La3Ti2Ge4N11 (space group Pba2) / DFT (r2SCAN) / density: 5.45 g/cm^3 / cohesive energy of the solid: 5.48 eV/atom
rhombohedral Y2ZnGaSiAsO2 (space group #160) / r²SCAN+rVV10 / density: 5.37 g/cm^3 / energy relative to the most stable decomposition products: 122 meV per atom / cohesive energy of the solid: 5.26 eV/atom
HoGeF7 (space group P21/c) / r²SCAN0 / density: 5.41 g/cm^3 / energy relative to the most stable decomposition products: -97 meV per atom
Cu2Ta4O11 (space group P1) / r²SCAN+U / density: 8.17 g/cm^3